compound & space group & case & theory & remark & result \\
\hline
amorphous In-Ga-Zn oxide (In:Ga:Zn = 1:4:1) & - & O atom (bonded to 3 Ga; 3.82 Å from the defect) at an O vacancy holding one H (charge -1; as H on metal; the missing O was bonded to 2 Ga and 1 Zn; nearest metals Ga at 1.3 Å, Ga at 1.7 Å, Zn at 2.1 Å, Ga at 3.0 Å and Ga at 3.5 Å) & HSE06 on r2SCAN geometries & such values missed their lab check; a learned potential made the glass; metals trap two of the electrons, and in HSE06 such forms are almost never as stable as charge +1 & C_Q(¹⁷O) 6.76 MHz \\
monoclinic ZrO2 & P21/c & Cr on Zr's site, charge -1, spin 3/2, about C1 symmetry, nucleus: O with 1 Cr at 2.09 Å and 3 Zr at 2.15 to 2.26 Å, 2.09 Å from the atom with the most spin & PBEsol on HSE06 geometries & - & ¹⁷O Fermi contact term 2.19 MHz; anisotropic part b of the ¹⁷O hyperfine interaction (A∥ = a_iso + 2b) 0.94 MHz; e²qQ/h for ¹⁷O -1.99 MHz; local spin population from Voronoi analysis 0.011 electrons \\
amorphous mixed oxide of indium, gallium and zinc in the atomic proportions 1:1:2 & - & In atom (with a share of the trapped electrons; neighbours O at 2.11, 2.12, 2.25 and 2.44 Å; nearest metal Ga at 2.67 Å; 4.56 Å from the defect) at interstitial H (charge -1; as a hydroxyl; nearest metals Zn at 2.5 Å, Zn at 2.6 Å, Zn at 2.6 Å, Zn at 2.6 Å and In at 2.7 Å) & r2SCAN ΔSCF & not checked against measurements; a learned potential made the glass; it may ionize in a larger cell; metals trap two of the electrons, and in HSE06 such forms are almost never as stable as charge +1; includes a lasting rearrangement of the glass; without the cell's charged background, about 0.2 eV higher per unit of positive charge & In 3d BE shift vs. mean In BE of the defect-free film -0.30 eV \\
hydroxylated monoclinic HfO2(001), with 7.6 bridging OH per nm² & - & surface Hf atom (bonded to 6 O, and to O of the adsorbate; 1.1 Å below the adsorbate-free surface's top heavy atom) beside intact adsorbed H2O, coverage 0.95 per nm² & HSE06 ΔSCF on r2SCAN+rVV10 geometries & its lab check passed, but had no case like this; less sure for a transition metal in a compound & Hf 4f7/2 relative binding energy (substrate line set to zero) 0.11 eV \\